Simulation summary

Fe₂Pt₃Pd₇ [C2/m] by SevenNet-l3i5 (machine-learned potential) => lowest zone-centre optic mode frequency (negative when imaginary) 62.66 cm^-1
PdCo₂PtGe₂ [Amm2], at 1.5 GPa by MACE-MPA-0 (machine-learned potential) => V/N 14 Å³ per atom
MnNi₂Bi [P4/mmm] by PET-OMat-S (machine-learned potential) => E_f 0.2 eV atom⁻¹
C₃₄H₁₆ [P2₁/c], -2.25% biaxial strain in the (001) plane by SCC-DFTB+LJ (tight binding) => calculated Eg (direct) 1.839 eV
In₈Al₂P₈BiSb [Pm], +2% biaxial strain in the (010) plane, other dimensions held by DFT-r2SCAN (remark: doubtful: the k-mesh, or the interpolation on it, may be too coarse) => minimum first-shell distance around Bi 2.706 Å, longest Bi bond length in the first coordination shell 2.944 Å
Mg₄In₄Ga [Cm] by DFT-r2SCAN => a-axis lattice constant 13.69 Å, b lattice parameter 4.322 Å, length of lattice vector c 9.307 Å, volumetric mass density 5.124 g cm⁻³, average nearest-neighbour interatomic distance 3.032 Å, lattice angle β of the conventional cell 132.5 degrees
chalcopyrite copper aluminium disulphide by DFT (LDA) => E_f -0.9 eV atom⁻¹
HfVRuNi [P4mm] by DFT-PBEsol => volumetric mass density 11.35 g cm⁻³, average nearest-neighbour interatomic distance 2.573 Å, a-axis lattice constant 2.996 Å, length of lattice vector c 6.348 Å, mean bond length between the V site and its 8 nearest neighbours 2.512 Å
Ac₂HfN₂O₂ [I4/mmm] by mBEEF => reflectance R at λ = 589 nm 15.70 %, refractive index at 589 nm 2.288, optical extinction coefficient at a wavelength of 589 nm 0.214, refractive index at 193 nm 2.720, optical extinction coefficient at a wavelength of 193 nm 0.971
Hg₂Zn₅Te₇ [I-4m2] by Stillinger-Weber (force field) (remark: without LO-TO splitting) => highest phonon wavenumber at q = 0 (without LO–TO splitting) 276 cm^-1
CS₂ (carbon bisulfide) [Pnma] by DFT-PBEsol => harmonic average of the effective mass of holes over crystal directions 1.592 m₀
ordered Ba₀.₅Sr₀.₅In [R3m] by MACE-MPA-0 (machine-learned potential) => E_f -0.3 eV atom⁻¹
Ti₅Cu₃Pt₂ [P3m1] by DFT (LDA) => electronic DOS in a window of about ±0.2 eV centered on the Fermi energy 0.894 states/eV per atom
Ti2CuAl2 [I4mm] by DFT-PBEsol => V/N 15 Å³ per atom
HfTiRuFe [P4mm] by PET-OMat-S (machine-learned potential) => B0 180 GPa
La2GaTe [R-3m] by PET-MAD-S 1.6 (machine-learned potential) => B0 51 GPa